Simulation summary

[RPA@PBEsol//r2SCAN+rVV10] BCl₃ adsorbed on the (0001) face of β-Si₃N₄ carrying 6.0 × 10¹⁴ cm⁻² NH₂ and 6.0 × 10¹⁴ cm⁻² NH, coverage 0.67 per nm², intact (remark: not checked against measurements): adsorption energy (negative if bound) = -1.51 eV
[r²SCAN] SiC (P6₃mc, #186), 4H polytype, in tension along [0001], other stresses relaxed: distance between the Si-C neighbours that the load stretches most (at 0% tensile strain) = 1.894 Å, distance between the Si-C neighbours that the load stretches most (at 1% tensile strain) = 1.909 Å, distance between the Si-C neighbours that the load stretches most (at 2.5% tensile strain) = 1.932 Å, distance between the Si-C neighbours that the load stretches most (at 5% tensile strain) = 1.977 Å, distance between the Si-C neighbours that the load stretches most (at 7.5% tensile strain) = 2.025 Å, distance between the Si-C neighbours that the load stretches most (at 10% tensile strain) = 2.084 Å
[LDA on r2SCAN+rVV10 geometries] freestanding (011)-oriented Hf₀.₅Zr₀.₅O₂ thin film 8 cation layers thick, cut from the ferroelectric orthorhombic Pca2_1 phase, polar axis c, Hf and Zr in alternate planes, at -3% biaxial strain, bare, faces named by its polarization as cut (remark: not checked against measurements; the film left that phase as it relaxed, and what it became depends on the search): excess energy per surface area (mean of both faces, relative to the equally strained crystal) = 1.424 J/m², energy relative to the bulk monoclinic (P21/c) phase without strain = 466.9 meV per cation, vacuum level at the polarization's positive face minus that at its negative face = 0.00 eV
[GGA-PBEsol] α-In₂Se₃-type Ga₂Se₃ monolayer, relaxed from a polar start, fourfold metal below and sixfold above (remark: not checked against measurements): valence band maximum relative to the vacuum above = -6.016 eV, conduction band minimum relative to the vacuum above = -5.005 eV
[GGA-PBEsol] antipolar Pbca-HfO₂ with 3.12% of the host cations replaced by scandium and 3.12% by niobium, stress-free, one quasi-random Hf30ScNbO64 cell (remark: not checked against measurements): shortest edge of the pseudocubic cell = 4.985 Å, middle edge of the pseudocubic cell = 5.042 Å, longest edge of the pseudocubic cell = 5.213 Å
[r²SCAN] Sn-substituted ZrO₂ with the tetragonal P42/nmc structure and an Sn cation fraction of 18.8%, stress-free, one quasi-random Zr26Sn6O64 cell (remark: not checked against measurements; the tetragonal cell is distorted, and is tetragonal only on average): mean optical permittivity = 4.92
[PBEsol ΔSCF on r2SCAN+rVV10 geometries] amorphous HfO₂ with a surface OH density of 6.7 nm⁻², surface Hf atom (bonded to 6 O and H; 3.3 Å below the adsorbate-free surface's top heavy atom) beside intact adsorbed SiH3(NiPr2), coverage 0.84 per nm² (remark: its lab check passed, but had no case like this; one small patch, and a learned potential made the glass; less sure for a transition metal in a compound): core-level Hf 4f7/2 binding-energy shift (relative to the substrate's own line) = 0.17 eV
[PBE0-D3(BJ)//ωB97X-D3(BJ)] gas-phase dissociative ionization e⁻ + PCl2(NEtMe) → PCl(NEtMe)⁺ + Cl + 2 e⁻ (remark: not checked against measurements): thermochemical threshold energy at 0 K = 10.08 eV
[r²SCAN] diffusion of the interstitial O along the Σ5 (210)[001] symmetric tilt grain boundary in CsCl-type NiAl (remark: not checked against measurements): migration barrier (along [001]) = 0.38 eV, migration barrier (along [1-20]) = 2.24 eV, migration barrier in the easiest direction minus the bulk's = 0.33 eV, migration barrier in the easiest direction minus the bulk's, plus the segregation energy = -1.89 eV
[r²SCAN] an extra H atom in amorphous Mo2C, in one cell, at the most stable site, with nearby atoms Mo 1.97, Mo 2.01, Mo 2.07, Mo 2.07, Mo 2.08, Mo 2.14 Å away (remark: a learned potential made the glass): vibrational frequency of H in the fixed host (lowest of three modes) = 742 cm⁻¹, vibrational frequency of H in the fixed host (middle of three modes) = 905 cm⁻¹, vibrational frequency of H in the fixed host (highest of three modes) = 1240 cm⁻¹
[HSE06//r2SCAN+rVV10] slab of GaN(0001) passivated with OH on ¾ of its uppermost Ga atoms and H₂O on the remaining ¼, after one-for-one replacement of OH by Cl to a coverage of 8.6 Cl/nm², 1.05 nm² cell (remark: a rebuilt layer, which a real surface needn't reach; the polar slab has an unscreened field; the starting surface has a lower form): highest occupied level of the slab's upper half (relative to vacuum) = -7.85 eV, lowest unoccupied level of the slab's upper half (relative to vacuum) = -3.98 eV
[r²SCAN] Ru at the symmetric Σ11 (113)[11̄0] tilt GB in face-centered cubic Cu, substituting for Cu, 4.72 solute atoms per nm² (remark: the solute's site lies off the boundary plane): shortest Ru-Cu distance = 2.53 Å, Bader charge of the Ru solute = -0.22 e, expansion normal to the boundary, relative to the clean one = 0.03 Å